Calculated properties

bcc sulfur(VI) fluoride
functional: HSE06+D3
crystal density: 2.518 g/cm^3
nearest-neighbor distance averaged over all atoms: 1.563 Å
shortest bond length from S to its first coordination sphere: 1.563 Å
longest center-to-vertex distance in the S coordination polyhedron: 1.563 Å
experimental value: SF6 (phase not stated): density = 2.863 g/cm³ (77.95 K)

Cs2MgI3Br [Immm]
functional: r2SCAN
electron band mass: 0.43 m_0

CuAl2-type Zr2Ni, +2.25% uniaxial strain along [110], other dimensions held
functional: HSE06
DOS within ~0.2 eV of EF: 0.651 states/eV per atom
strain energy: 4.557 meV/atom
tension-positive uniaxial stress: 3.404 GPa

WRu2Cu [Fm-3m]
functional: MACE-MPA-0 (machine-learned potential)
enthalpy of formation: 0.08 eV per atom

Be2AgGaSe4 [I-42m]
functional: PBEsol
lowest zone-center optical phonon frequency (negative if imaginary): 64.46 cm-1
orientationally averaged electronic relative permittivity εr,∞: 7.726
polarization-averaged long-wavelength refractive index: 2.780

Cu2SiS3 [Cmc21], -2% uniaxial strain along [100]
functional: PBEsol
strain energy: 2.328 meV/atom
tension-positive uniaxial stress: -2.163 GPa

HfMo2O8 [P-3m1]
functional: vdW-DF2
remark: doubtful: the cell is unstable against strain in DFT
stiffness matrix element C44: 13.83 GPa
Poisson's ratio (Voigt–Reuss–Hill average): 0.274

Ga4P2AsSb [I-42m]
functional: r2SCAN+rVV10
electron band mass: 0.11 m_0